Computed values

crystal, case, method, remark, result
gas-phase reaction Sn(OEt)2 → Sn(OEt) + OEt, -, CCSD(T)//PBE0-D3(BJ), not checked against measurements, BDE at 298 K 349.3 kJ/mol
the gas-phase reaction Li(OiPr) → Li + OiPr, -, PBE0-D3(BJ), not checked against measurements, BDE at 298 K 354.3 kJ/mol; reaction entropy at 298 K and 1 bar 118 J/(mol K)
gas-phase reaction B(iPr)Cl2 → BCl2 + iPr, -, ωB97M-V//PBE0-D3(BJ), not checked against measurements, BDE at 298 K 420.6 kJ/mol; Gibbs energy change on reaction at 298 K and 1 bar 366 kJ/mol; Gibbs energy change on reaction at 500 K and 1 bar 328 kJ/mol; Gibbs energy change on reaction at 700 K and 1 bar 290 kJ/mol
gas-phase reaction Ni(tfac)2 → Ni(tfac) + tfac, tfac: trifluoroacetylacetonato, CCSD(T)//PBE0-D3(BJ), not checked against measurements; a ground state's spin is unsure, BDE at 298 K 383.9 kJ/mol
gas-phase reaction Co(hfac)3 → Co(hfac)2 + hfac, hfac: hexafluoroacetylacetonato, ωB97M-V//PBE0-D3(BJ), not checked against measurements; the functionals disagree widely, BDE at 298 K 193.9 kJ/mol; Gibbs energy change on reaction at 298 K and 1 bar 113 kJ/mol; Gibbs energy change on reaction at 500 K and 1 bar 56 kJ/mol; Gibbs energy change on reaction at 700 K and 1 bar 0.0 kJ/mol
gas-phase reaction HfHCl3 → HfHCl2 + Cl, -, ωB97M(2)//PBE0-D3(BJ), not checked against measurements, BDE at 298 K 523.6 kJ/mol
gas-phase reaction Hf(NMe2)(OMe)3 → Hf(NMe2)(OMe)2 + OMe, -, ωB97M-V//PBE0-D3(BJ), not checked against measurements, BDE at 298 K 483.3 kJ/mol; Gibbs energy change on reaction at 298 K and 1 bar 436 kJ/mol; Gibbs energy change on reaction at 500 K and 1 bar 400 kJ/mol; Gibbs energy change on reaction at 700 K and 1 bar 364 kJ/mol
gas-phase reaction GaH3(NHMe2) → GaH3 + HNMe2, -, CCSD(T)//PBE0-D3(BJ), -, BDE at 298 K 109.3 kJ/mol